Computed values

Within DD-PBE0 on HSE06 geometries, P_O in α-quartz silica (q = +1, S = 1, approximate C1 symmetry) (remark: the ground state is unsure) is found to have a net spin on all the O atoms of 0.31 electrons, a net spin on all the P atoms of 1.58 electrons and a net spin on all the Si atoms of 0.10 electrons.